DFT results

Within r2SCAN, In-site-doped InSb (F-43m) with 2.3×10²⁰ C atoms per cm³ (1.56% of that sublattice) (periodic doping with neutral atoms, cell held at the pristine r2SCAN+rVV10 size and shape) (remark: not checked against measurements) is found to have a mean Δa/a0 (free cell) of -0.291 %, a ratio of linear lattice strain to dopant concentration, ε/N of -12.89 Å3 and a calculated lattice-strain contribution to the doping-induced band gap change of 0.053 eV.
Within r2SCAN, α-Ga2O3:Sb (R-3c) with 1.56% of Ga replaced by Sb (6.5 × 10^20 cm^-3) (periodically doped with neutral impurities, r2SCAN cell parameters from before doping) (remark: not checked against measurements) is found to have a mean Δa/a0 (free cell) of 0.250 %, a c-axis lattice strain upon cell relaxation of 0.073 %, an in-plane lattice strain (⊥ c) on relaxing the cell of 0.338 %, a ratio of linear lattice strain to dopant concentration, ε/N of 3.86 Å3 and a calculated lattice-strain contribution to the doping-induced band gap change of -0.087 eV.
R3m-structured InGaZnO4 with 4.9×10²⁰ W atoms per cubic centimeter in place of 4% of its Ga atoms (ordered host with separate Ga and Zn layers, neutral dopant array, undoped-host lattice parameters from r2SCAN, site point group 3m) was studied in r2SCAN (remark: not checked against measurements; another form is close in energy, and other methods may prefer it), where its mean Δa/a0 (free cell) equals 0.195 %, its c-axis lattice strain upon cell relaxation equals 0.147 %, its in-plane lattice strain (⊥ c) on relaxing the cell equals 0.219 %, its ratio of linear lattice strain to dopant concentration, ε/N equals 3.97 Å3 and its calculated lattice-strain contribution to the doping-induced band gap change equals -0.021 eV.
Within r2SCAN, GaN:In (P6_3mc, N_In = 6.1×10²⁰ cm⁻³, substitutional on 1.39% of the Ga sublattice) (periodically doped with neutral impurities, r2SCAN cell parameters from before doping) (remark: not checked against measurements) is found to have a mean Δa/a0 (free cell) of 0.148 %, a c-axis lattice strain upon cell relaxation of 0.145 %, an in-plane lattice strain (⊥ c) on relaxing the cell of 0.149 %, a ratio of linear lattice strain to dopant concentration, ε/N of 2.42 Å3 and a calculated lattice-strain contribution to the doping-induced band gap change of -0.030 eV.
hexagonal AlN (P63mc) with Sn substituting for 6.25% of the Al atoms (3.0×10²¹ cm⁻³) (periodically doped with neutral impurities, r2SCAN cell parameters from before doping) was studied in r2SCAN (remark: not checked against measurements), where its mean Δa/a0 (free cell) equals 1.191 %, its c-axis lattice strain upon cell relaxation equals 1.896 %, its in-plane lattice strain (⊥ c) on relaxing the cell equals 0.838 %, its ratio of linear lattice strain to dopant concentration, ε/N equals 3.96 Å3 and its calculated lattice-strain contribution to the doping-induced band gap change equals -0.271 eV.
Within r2SCAN, InP (F-43m) at 6.25% Tl occupancy of the In site (1.2×10²¹ Tl atoms per cm³) (periodic doping with neutral atoms, cell held at the pristine r2SCAN+rVV10 size and shape) (remark: not checked against measurements) is found to have a mean Δa/a0 (free cell) of 0.133 %, a ratio of linear lattice strain to dopant concentration, ε/N of 1.08 Å3 and a calculated lattice-strain contribution to the doping-induced band gap change of -0.023 eV.
GaAlAs2 (P-4m2) with Be on 6.25% of the Al sites (6.8×10²⁰ cm⁻³) (ordered alloy, periodic array of neutral dopants, at the undoped r2SCAN lattice) was studied in r2SCAN (remark: not checked against measurements), where its mean Δa/a0 (free cell) equals -0.272 %, its c-axis lattice strain upon cell relaxation equals -0.256 %, its in-plane lattice strain (⊥ c) on relaxing the cell equals -0.280 %, its ratio of linear lattice strain to dopant concentration, ε/N equals -3.98 Å3 and its calculated lattice-strain contribution to the doping-induced band gap change equals 0.026 eV.
Ga-site-doped GaSb (F-43m) with 2.7×10²⁰ C atoms per cm³ (1.56% of that sublattice) (periodic doping with neutral atoms, cell held at the pristine r2SCAN+rVV10 size and shape) was studied in r2SCAN, where its mean Δa/a0 (free cell) equals -0.206 % and its ratio of linear lattice strain to dopant concentration, ε/N equals -7.52 Å3.
Ti_Ga-doped α-Ga2O3 (R-3c) at 3.12% Ga-site occupancy (1.3×10^21 cm^-3) (periodic array of neutral dopants, at the undoped r2SCAN lattice, site symmetry 1) was studied in r2SCAN (remark: not checked against measurements; another form is close in energy, and other methods may prefer it), where its mean Δa/a0 (free cell) equals 0.153 %, its c-axis lattice strain upon cell relaxation equals 0.182 %, its in-plane lattice strain (⊥ c) on relaxing the cell equals 0.139 %, its ratio of linear lattice strain to dopant concentration, ε/N equals 1.18 Å3 and its calculated lattice-strain contribution to the doping-induced band gap change equals -0.051 eV.
2H-WSe2 (P63/mmc) with Sb on 2.08% of the Se sites (6.7×10²⁰ cm⁻³) (bulk layered crystal, periodic array of neutral dopants, at the undoped r2SCAN+rVV10 lattice) was studied in r²SCAN+rVV10 (remark: not checked against measurements; rough, as the carriers share unlike valleys), where its mean Δa/a0 (free cell) equals 0.093 %, its c-axis lattice strain upon cell relaxation equals -0.129 %, its in-plane lattice strain (⊥ c) on relaxing the cell equals 0.205 %, its ratio of linear lattice strain to dopant concentration, ε/N equals 1.39 Å3 and its calculated lattice-strain contribution to the doping-induced band gap change equals -0.008 eV.
cerium-doped cubic SrTiO3 (space group Pm-3m), 6.25% Sr-site substitution, 1.0×10²¹ cm⁻³ (periodically doped with neutral impurities, r2SCAN cell parameters from before doping) was studied in r2SCAN (remark: not checked against measurements; forms that distort the whole host were lower), where its mean Δa/a0 (free cell) equals 0.011 %, its ratio of linear lattice strain to dopant concentration, ε/N equals 0.10 Å3 and its calculated lattice-strain contribution to the doping-induced band gap change equals -0.001 eV.
Al-site-doped AlAs (F-43m) with 3.4×10²⁰ C atoms per cm³ (1.56% of that sublattice) (periodically doped with neutral impurities, r2SCAN cell parameters from before doping) was studied in r2SCAN (remark: not checked against measurements), where its mean Δa/a0 (free cell) equals -0.227 %, its ratio of linear lattice strain to dopant concentration, ε/N equals -6.66 Å3 and its calculated lattice-strain contribution to the doping-induced band gap change equals -0.010 eV.
InAlP2 (P-4m2) with Te on 6.25% of the P sites (1.4×10²¹ cm⁻³) (ordered alloy, periodic array of neutral dopants, at the undoped r2SCAN lattice) was studied in r2SCAN (remark: not checked against measurements; rough, as the carriers share unlike valleys), where its mean Δa/a0 (free cell) equals 0.671 %, its c-axis lattice strain upon cell relaxation equals 1.163 %, its in-plane lattice strain (⊥ c) on relaxing the cell equals 0.425 %, its ratio of linear lattice strain to dopant concentration, ε/N equals 4.93 Å3 and its calculated lattice-strain contribution to the doping-induced band gap change equals 0.010 eV.
AlAs (F-43m) at 6.25% Sn occupancy of the Al site (1.4×10²¹ Sn atoms per cm³) (periodically doped with neutral impurities, r2SCAN cell parameters from before doping) was studied in r2SCAN (remark: not checked against measurements), where its mean Δa/a0 (free cell) equals 0.495 %, its ratio of linear lattice strain to dopant concentration, ε/N equals 3.62 Å3 and its calculated lattice-strain contribution to the doping-induced band gap change equals 0.022 eV.
R3m-structured InGaZnO4 with 7.7×10²⁰ Sc atoms per cubic centimeter in place of 6.25% of its Zn atoms (periodically doped crystal with unmixed Ga and Zn layers, dopants neutral, r2SCAN cell kept as before doping) was studied in r2SCAN (remark: not checked against measurements), where its mean Δa/a0 (free cell) equals 0.208 %, its c-axis lattice strain upon cell relaxation equals 0.249 %, its in-plane lattice strain (⊥ c) on relaxing the cell equals 0.188 %, its ratio of linear lattice strain to dopant concentration, ε/N equals 2.72 Å3 and its calculated lattice-strain contribution to the doping-induced band gap change equals -0.025 eV.
Within r2SCAN, Sb-site-doped InSb (F-43m) with 4.5×10²⁰ P atoms per cm³ (3.12% of that sublattice) (periodic doping with neutral atoms, cell held at the pristine r2SCAN+rVV10 size and shape) (remark: not checked against measurements) is found to have a mean Δa/a0 (free cell) of -0.308 %, a ratio of linear lattice strain to dopant concentration, ε/N of -6.84 Å3 and a calculated lattice-strain contribution to the doping-induced band gap change of 0.056 eV.
Cl_O-doped α-Ga2O3 (R-3c) at 4.17% O-site occupancy (2.6×10^21 cm^-3) (periodically doped with neutral impurities, r2SCAN cell parameters from before doping) was studied in r2SCAN (remark: not checked against measurements), where its mean Δa/a0 (free cell) equals 1.540 %, its c-axis lattice strain upon cell relaxation equals 1.601 %, its in-plane lattice strain (⊥ c) on relaxing the cell equals 1.510 %, its ratio of linear lattice strain to dopant concentration, ε/N equals 5.94 Å3 and its calculated lattice-strain contribution to the doping-induced band gap change equals -0.516 eV.
Within r2SCAN, Sb-site-doped AlSb (F-43m) with 2.7×10²⁰ C atoms per cm³ (1.56% of that sublattice) (periodic doping with neutral atoms, cell held at the pristine r2SCAN+rVV10 size and shape) (remark: not checked against measurements) is found to have a mean Δa/a0 (free cell) of -0.449 %, a ratio of linear lattice strain to dopant concentration, ε/N of -16.76 Å3 and a calculated lattice-strain contribution to the doping-induced band gap change of -0.019 eV.
2H-MoSe2:S (P63/mmc, [S] = 3.2×10²⁰ cm⁻³, 1% of Se sites) (layered bulk, ordered array of neutral dopants, undoped r2SCAN+rVV10 cell) was studied in r²SCAN+rVV10 (remark: not checked against measurements), where its mean Δa/a0 (free cell) equals -0.037 %, its c-axis lattice strain upon cell relaxation equals -0.025 %, its in-plane lattice strain (⊥ c) on relaxing the cell equals -0.043 %, its ratio of linear lattice strain to dopant concentration, ε/N equals -1.15 Å3 and its calculated lattice-strain contribution to the doping-induced band gap change equals -0.001 eV.
In-site-doped InP (F-43m) with 3.1×10²⁰ C atoms per cm³ (1.56% of that sublattice) (periodic supercell, dopant charge state q = 0, undoped r2SCAN+rVV10 cell parameters, site point group 3m) was studied in r2SCAN (remark: not checked against measurements; another form is close in energy, and other methods may prefer it), where its mean Δa/a0 (free cell) equals -0.284 %, its ratio of linear lattice strain to dopant concentration, ε/N equals -9.26 Å3 and its calculated lattice-strain contribution to the doping-induced band gap change equals 0.050 eV.
substitutionally I-doped w-CdS (P6₃mc), I_S at 2.78% site fraction of the S sublattice, 5.5×10²⁰ cm⁻³ (periodic doping with neutral atoms, cell held at the pristine r2SCAN+rVV10 size and shape) was studied in r2SCAN (remark: not checked against measurements), where its mean Δa/a0 (free cell) equals 0.512 %, its c-axis lattice strain upon cell relaxation equals 0.664 %, its in-plane lattice strain (⊥ c) on relaxing the cell equals 0.437 %, its ratio of linear lattice strain to dopant concentration, ε/N equals 9.24 Å3 and its calculated lattice-strain contribution to the doping-induced band gap change equals -0.042 eV.
Cd-doped 3C-SiC (F-43m, 7.6×10²⁰ cm⁻³, 1.56% of Si sites substituted) (periodically doped with neutral impurities, r2SCAN cell parameters from before doping) was studied in r2SCAN (remark: not checked against measurements), where its mean Δa/a0 (free cell) equals 0.259 %, its ratio of linear lattice strain to dopant concentration, ε/N equals 3.43 Å3 and its calculated lattice-strain contribution to the doping-induced band gap change equals 0.005 eV.